We ran r2SCAN+rVV10 on Pt on Ge's site in Ge4SeS3 [P-1] (an ordered alloy, on the 2i site with 2 S + 1 Se neighbours at a mean 2.48 Å) and found that its Pt–S nearest-neighbour bond length for charge +1 is 2.39 Å, its magnitude of the Pt displacement from its lattice site for defect charge +1 is 0.86 Å, its Pt–S nearest-neighbour bond length for charge 0 is 2.33 Å, its magnitude of the Pt displacement from its lattice site for defect charge 0 is 1.47 Å, its Pt–S nearest-neighbour bond length for charge -2 is 2.34 Å and its magnitude of the Pt displacement from its lattice site for defect charge -2 is 0.99 Å.
We ran r²SCAN on interstitial Pt in Zn4SeS3 [P-43m] (an ordered alloy) and found that its Pt–S nearest-neighbour bond length for charge +2 is 2.46 Å, its Pt–S nearest-neighbour bond length for charge +1 is 2.24 Å and its Pt–S nearest-neighbour bond length for charge 0 is 2.29 Å.